Crystal	Symmetry	Case	Method	Remark	Result
MoSi<sub>2</sub>	Pnma	-	r²SCAN+D3(BJ)-ATM+SOC	-	N(E) within ~0.4 eV of E<sub>F</sub> 0.094 states/eV per atom
Al<sub>2</sub>Mg<sub>6</sub>Sr	P4/mmm	point defect B<sub>i</sub><sup>×</sup>, calculated in a cell of 72 atoms	r²SCAN+rVV10	-	N(E) within ~0.4 eV of E<sub>F</sub> 0.391 states/eV per atom
Au5Ag2Cu	C2/m	neutral Au vacancy (next to 8 Au and 4 Cu), 32-atom cell	BEEF-vdW	-	N(E) within ~0.4 eV of E<sub>F</sub> 0.277 states/eV per atom
Al<sub>2</sub>Y<sub>6</sub>N	Fm-3m	point defect v<sub>Al</sub><sup>×</sup>, calculated in a cell of 36 atoms	MS-PBEl	-	N(E) within ~0.4 eV of E<sub>F</sub> 0.839 states/eV per atom
Zn2SbNi3O8	R-3m	Ga substituting for Zn, 1 in 4	DFT (r2SCAN)	not the ground state	N(E) within ~0.4 eV of E<sub>F</sub> 0.204 states/eV per atom; degree of spin polarisation around E<sub>F</sub> 70.63 %; total spin moment per cell 11 μ_B; maximum site-projected spin moment 1.572 μ_B
Ti<sub>5</sub>Ge<sub>3</sub>	P6<sub>3</sub>/mcm	point defect Co<sub>Ge</sub>, 1 of 12 replaced	r²SCAN+rVV10	-	N(E) within ~0.4 eV of E<sub>F</sub> 0.737 states/eV per atom
Co<sub>4</sub>VHf	F-43m	-	DFT (PBEsol)	-	N(E) within ~0.4 eV of E<sub>F</sub> 1.613 states/eV per atom; degree of spin polarisation around E<sub>F</sub> -11.79 %; maximum site-projected spin moment 0.433 μ_B
ordered TiPdIn<sub>0.5</sub>Ga<sub>0.5</sub>	P-6m2	-	DFT (r2SCAN)	-	N(E) within ~0.4 eV of E<sub>F</sub> 0.696 states/eV per atom
VTi<sub>3</sub>Zr<sub>2</sub>C<sub>6</sub>	P4/mmm	point defect Ta<sub>Ti</sub> (site 2 of 2), 1 of 12 replaced	DFT (PBEsol)	-	N(E) within ~0.4 eV of E<sub>F</sub> 0.291 states/eV per atom
UB<sub>2</sub>C	R-3m	-	HSE03	-	N(E) within ~0.4 eV of E<sub>F</sub> 0.277 states/eV per atom; degree of spin polarisation around E<sub>F</sub> 24.97 %; maximum site-projected spin moment 1.718 μ_B
FeMnAs	F-43m	point defect Mg<sub>Mn</sub>, 1 of 8 replaced	DFT (r2SCAN)	doubtful	N(E) within ~0.4 eV of E<sub>F</sub> 0.471 states/eV per atom; degree of spin polarisation around E<sub>F</sub> 88.33 %; total spin moment per cell 11.01 μ_B; maximum site-projected spin moment 3.722 μ_B
AgPdO<sub>3</sub>	Cmmm	-	DFT-LDA	-	N(E) within ~0.4 eV of E<sub>F</sub> 0.415 states/eV per atom
CoFe<sub>5</sub>Ge<sub>6</sub>	P2/m	point defect v<sub>Ge</sub><sup>×</sup> (next to 2 Co and 4 Fe), calculated in a cell of 24 atoms	hybrid DFT (HSE06)	-	N(E) within ~0.4 eV of E<sub>F</sub> 0.324 states/eV per atom; degree of spin polarisation around E<sub>F</sub> 2.41 %; total spin moment per cell 28.94 μ_B; maximum site-projected spin moment 2.920 μ_B
WRuO<sub>5</sub>	Pmma	-	rev-vdW-DF2	-	N(E) within ~0.4 eV of E<sub>F</sub> 0.260 states/eV per atom
RhCu<sub>2</sub>Se<sub>4</sub>	P2/m	point defect P<sub>Se</sub> (next to 2 Cu and 2 Rh), 1 of 16 replaced	r²SCAN+SOC	-	N(E) within ~0.4 eV of E<sub>F</sub> 0.388 states/eV per atom
In<sub>2</sub>Al<sub>2</sub>NPAs<sub>2</sub>	Pmm2	-	DFT (PBEsol)	-	N(E) within ~0.4 eV of E<sub>F</sub> 0.075 states/eV per atom; mixing energy relative to In<sub>4</sub>NPAs<sub>2</sub> and Al<sub>4</sub>NPAs<sub>2</sub> in the Pmm2 structure 37.19 meV atom⁻¹
A15 AlMo<sub>3</sub>	-	-	MS0	-	N(E) within ~0.4 eV of E<sub>F</sub> 0.434 states/eV per atom
MnCo2Al	Fm-3m	Zn substituting for Co, 1 in 16	DFT (PBEsol)	-	N(E) within ~0.4 eV of E<sub>F</sub> 0.667 states/eV per atom; degree of spin polarisation around E<sub>F</sub> 55.28 %; total spin moment per cell 31.89 μ_B; maximum site-projected spin moment 2.615 μ_B
Al<sub>2</sub>Co<sub>2</sub>RhIrTi<sub>2</sub>	P-4m2	point defect Hf<sub>Ti</sub>, 1 of 8 replaced	DFT (PBEsol)	-	N(E) within ~0.4 eV of E<sub>F</sub> 0.566 states/eV per atom; degree of spin polarisation around E<sub>F</sub> 28.46 %; total spin moment per cell 7.315 μ_B; maximum site-projected spin moment 0.889 μ_B
Cu<sub>2</sub>Pd<sub>4</sub>ScY	Cmmm	-	DFT (PBEsol)	-	N(E) within ~0.4 eV of E<sub>F</sub> 0.322 states/eV per atom; mixing energy relative to ScPd<sub>2</sub>Cu and YPd<sub>2</sub>Cu in the I4/mmm structure 8.627 meV atom⁻¹
Al<sub>6</sub>NbTi	C2/m	point defect v<sub>Al</sub><sup>×</sup> (next to 8 Al, 1 Nb and 3 Ti), calculated in a cell of 24 atoms	DFT (PBEsol)	-	N(E) within ~0.4 eV of E<sub>F</sub> 0.498 states/eV per atom
Zr2CuAl5	Pbam	-	DFT (PBEsol)	-	N(E) within ~0.4 eV of E<sub>F</sub> 0.270 states/eV per atom
RhPO5	C2/c	neutral P interstitial, 28-atom cell	hybrid DFT (HSE06)	-	N(E) within ~0.4 eV of E<sub>F</sub> 0.002 states/eV per atom; total spin moment per cell 1 μ_B; maximum site-projected spin moment 0.656 μ_B
AuCu3	P63/mmc	Ag substituting for Cu, 1 in 18	HISS	-	N(E) within ~0.4 eV of E<sub>F</sub> 0.235 states/eV per atom